monoclinic NiPSn (space group P21/c, no. 14) | r2SCAN meta-GGA | reflectance (450 nm) 56 % | reflectance (550 nm) 58 % | reflectance (633 nm) 58 % | reflectance (650 nm) 58 %
orthorhombic BaGaIn3 (space group Cmcm, no. 63) | r2SCAN meta-GGA | reflectance (450 nm) 66 % | reflectance (550 nm) 60 % | reflectance (633 nm) 57 % | reflectance (650 nm) 58 %
rhombohedral La8P3S5 (space group R-3m, no. 166) | r2SCAN+rVV10 | reflectance (450 nm) 25 % | reflectance (550 nm) 15 % | reflectance (633 nm) 6 % | reflectance (650 nm) 5 %
MgPd12Bi3 (space group P4/mmm) | r2SCAN meta-GGA | reflectance (450 nm) 65 % | reflectance (550 nm) 67 % | reflectance (633 nm) 65 % | reflectance (650 nm) 64 %
SrAg2Al5 (space group Immm) | r2SCAN meta-GGA | reflectance (450 nm) 65 % | reflectance (550 nm) 66 % | reflectance (633 nm) 60 % | reflectance (650 nm) 59 %
monoclinic As4Mo (space group C2/c, no. 15) | r2SCAN meta-GGA | reflectance (450 nm) 48 % | reflectance (550 nm) 45 % | reflectance (633 nm) 44 % | reflectance (650 nm) 44 %
Y2Pt2Zn15 (space group R-3m) | r2SCAN meta-GGA | reflectance (450 nm) 55 % | reflectance (550 nm) 57 % | reflectance (633 nm) 64 % | reflectance (650 nm) 66 %
orthorhombic Ir5Y6Zn (space group Immm, no. 71) | r2SCAN meta-GGA | reflectance (450 nm) 35 % | reflectance (550 nm) 45 % | reflectance (633 nm) 59 % | reflectance (650 nm) 61 %
tetragonal Au2TaZn (space group P4/mmm, no. 123) | r2SCAN meta-GGA | reflectance (450 nm) 42 % | reflectance (550 nm) 45 % | reflectance (633 nm) 59 % | reflectance (650 nm) 62 %
orthorhombic RhY2 (space group Pnma, no. 62) | r2SCAN meta-GGA | reflectance (450 nm) 50 % | reflectance (550 nm) 48 % | reflectance (633 nm) 46 % | reflectance (650 nm) 48 %
trigonal CaGe2In2 (space group P-3m1, no. 164) | r2SCAN meta-GGA | reflectance (450 nm) 62 % | reflectance (550 nm) 54 % | reflectance (633 nm) 52 % | reflectance (650 nm) 52 %
MgInSn2 (space group P4/mmm) | r2SCAN meta-GGA | reflectance (450 nm) 84 % | reflectance (550 nm) 84 % | reflectance (633 nm) 82 % | reflectance (650 nm) 82 %
tetragonal Ni3RuSi4Y2 (space group P-4m2, no. 115) | r2SCAN meta-GGA | reflectance (450 nm) 47 % | reflectance (550 nm) 46 % | reflectance (633 nm) 52 % | reflectance (650 nm) 54 %
hexagonal Au3LaNi2 (space group P6/mmm, no. 191) | r2SCAN meta-GGA | reflectance (450 nm) 57 % | reflectance (550 nm) 57 % | reflectance (633 nm) 64 % | reflectance (650 nm) 65 %
ZrIn5 (space group Cm) | r2SCAN meta-GGA | reflectance (450 nm) 71 % | reflectance (550 nm) 71 % | reflectance (633 nm) 70 % | reflectance (650 nm) 70 %
tetragonal ordered VW0.5Mo0.5 (space group P4/mmm, no. 123) | r2SCAN meta-GGA | reflectance (450 nm) 57 % | reflectance (550 nm) 58 % | reflectance (633 nm) 58 % | reflectance (650 nm) 59 %
tetragonal Al2Li2PdPtSc2 (space group P-4m2, no. 115) | r2SCAN meta-GGA | reflectance (450 nm) 52 % | reflectance (550 nm) 47 % | reflectance (633 nm) 47 % | reflectance (650 nm) 44 %
orthorhombic Al3Pt (space group Cmcm, no. 63) | r2SCAN meta-GGA | reflectance (450 nm) 59 % | reflectance (550 nm) 57 % | reflectance (633 nm) 60 % | reflectance (650 nm) 61 %
monoclinic GaNi8Sb2 (space group C2/m, no. 12) | r2SCAN meta-GGA | reflectance (450 nm) 47 % | reflectance (550 nm) 56 % | reflectance (633 nm) 60 % | reflectance (650 nm) 60 %
tetragonal NbPt6Y (space group P4/mmm, no. 123) | r2SCAN meta-GGA | reflectance (450 nm) 63 % | reflectance (550 nm) 62 % | reflectance (633 nm) 57 % | reflectance (650 nm) 57 %
BaPt2CuZn4 (space group R-3m) | r2SCAN meta-GGA | reflectance (450 nm) 57 % | reflectance (550 nm) 67 % | reflectance (633 nm) 72 % | reflectance (650 nm) 73 %
PtAu4 (space group I4/m) | r2SCAN meta-GGA | reflectance (450 nm) 53 % | reflectance (550 nm) 55 % | reflectance (633 nm) 56 % | reflectance (650 nm) 57 %
hexagonal Al6CaCu4 (space group P-6m2, no. 187) | r2SCAN meta-GGA | reflectance (450 nm) 65 % | reflectance (550 nm) 65 % | reflectance (633 nm) 66 % | reflectance (650 nm) 66 %
tetragonal AlNi6Si (space group P4/mmm, no. 123) | r2SCAN meta-GGA | reflectance (450 nm) 64 % | reflectance (550 nm) 67 % | reflectance (633 nm) 68 % | reflectance (650 nm) 69 %
Sr2Pd3Ga4Sn (space group P-4m2) | r2SCAN meta-GGA | reflectance (450 nm) 51 % | reflectance (550 nm) 62 % | reflectance (633 nm) 61 % | reflectance (650 nm) 62 %
orthorhombic DyGa (space group Cmcm, no. 63) | r2SCAN meta-GGA | reflectance (450 nm) 37 % | reflectance (550 nm) 44 % | reflectance (633 nm) 46 % | reflectance (650 nm) 47 %
orthorhombic Ag4CaSc (space group Cmmm, no. 65) | r2SCAN meta-GGA | reflectance (450 nm) 44 % | reflectance (550 nm) 52 % | reflectance (633 nm) 53 % | reflectance (650 nm) 52 %
orthorhombic Au2In8Rh3 (space group Cmmm, no. 65) | r2SCAN meta-GGA | reflectance (450 nm) 49 % | reflectance (550 nm) 51 % | reflectance (633 nm) 56 % | reflectance (650 nm) 58 %
tetragonal AgGe2NiSr (space group I-4m2, no. 119) | r2SCAN meta-GGA | reflectance (450 nm) 48 % | reflectance (550 nm) 40 % | reflectance (633 nm) 35 % | reflectance (650 nm) 36 %
tetragonal PdRuY2 (space group P4/mmm, no. 123) | r2SCAN meta-GGA | reflectance (450 nm) 45 % | reflectance (550 nm) 52 % | reflectance (633 nm) 55 % | reflectance (650 nm) 55 %
tetragonal Ag4Ba2GaZn3 (space group P-4m2, no. 115) | r2SCAN meta-GGA | reflectance (450 nm) 72 % | reflectance (550 nm) 76 % | reflectance (633 nm) 70 % | reflectance (650 nm) 69 %
tetragonal IrMoZn2 (space group P4mm, no. 99) | r2SCAN meta-GGA | reflectance (450 nm) 55 % | reflectance (550 nm) 55 % | reflectance (633 nm) 54 % | reflectance (650 nm) 54 %